DFT results

Q: What does r2SCAN+rVV10 give for the band of the bend of OH bonded to Si (mixed with the Si-O stretch of OH bonded to Si; motion of the slab's own bonds; 3 modes per cell) at the reacting site after the step O-SiMe3* + AlMe3 → O-AlMe2* + SiMe4 (earlier: SiMe3(NMe2) binds at O-H and loses NMe2 as HNMe2) on hydroxylated (101) face of α-cristobalite SiO$_2$ with 4.9 OH nm⁻² present as single silanols (1.6 nm² supercell) (remark: such values missed their lab check in r2SCAN+rVV10; the product may have lower forms)?
A: The intensity-weighted band center in the harmonic approximation is 893 cm⁻¹.